First-principles data

formula & case & method & remark & result \\
\hline
a-SiO2 with a surface OH coverage of 4.1 per nm² & reaction O-[C4H12NSi]* + WCl5 → O-WCl4* + [C4H12NSi]Cl at a full inhibitor layer of bis(dimethylamino)dimethylsilane (bound by SiMe2(NMe2)2 + H* → SiC4H12N* + C2H7N; 2.1 per nm²), less one molecule per cell,, 1.45 nm² cell & optB88-vdW//r2SCAN+rVV10 & not checked against measurements; one patch of a glass that a learned potential made; the reference layer relaxed to a lower form; the slab has a lower form & transition-state level, with the zero of energy at the separated reactants 1.11 eV; activation barrier from the adsorbed state 2.08 eV; reaction energy from the separated reactants to the adsorbed products -0.57 eV; reaction energy to the fully separated products, referenced to the separated reactants 0.58 eV \\
bare Ru(0001) & reaction HfCp(NMe2)3 → C11H22HfN3* + H* (by C-H scission; HfCp(NMe2)3 = (cyclopentadienyl)tris(dimethylamido)hafnium) at a full inhibitor layer of hexafluoroacetylacetone (enol) (bound by Hhfac → C5HO2F6* + ½ H2; 2.5 per nm²), less one molecule per cell,, 1.57 nm² cell & rev-vdW-DF2//r2SCAN+rVV10 & not checked against measurements & transition-state level, with the zero of energy at the separated reactants -1.23 eV; activation barrier from the adsorbed state 0.89 eV; ΔE‡ shift of the TS level by the inhibitor (inhibited − uninhibited, best site on each) 1.10 eV \\
a-Si3N4 with 4.3 NH2/nm² and 4.3 NH/nm² & reaction [C2H3O2]* + HfCp2Cl2 → Cl* + [C2H3O2]Hf(C5H5)2Cl (HfCp2Cl2 = dichlorobis(cyclopentadienyl)hafnium) at a full inhibitor layer of acetic acid (bound by AcOH + NH2* → C2H3O2* + NH3; 4.3 per nm²), less one molecule per cell,, 1.16 nm² cell & rev-vdW-DF2//r2SCAN+rVV10 & not checked against measurements; its edge-sharing tetrahedra may be unusually reactive; one patch of a glass that a learned potential made; the slab has a lower form & transition-state level, with the zero of energy at the separated reactants 1.56 eV; activation barrier from the adsorbed state 2.49 eV; reaction energy from the separated reactants to the adsorbed products -0.48 eV; reaction energy to the fully separated products, referenced to the separated reactants 0.27 eV \\
bare W(110) & reaction AlMe3 → C3H8Al* + H* (by C-H scission; AlMe3 = trimethylaluminium) at a full inhibitor layer of acetic acid (bound by AcOH → C2H3O2* + ½ H2; 7.4 per nm²), 1.48 nm² cell & optB88-vdW//r2SCAN+rVV10 & not checked against measurements; the inhibitors move aside, over an unknown barrier & transition-state level, with the zero of energy at the separated reactants 2.59 eV; activation barrier from the adsorbed state 3.84 eV; ΔE‡ shift of the TS level by the inhibitor (inhibited − uninhibited, best site on each) 3.81 eV; reaction energy from the separated reactants to the adsorbed products 2.31 eV \\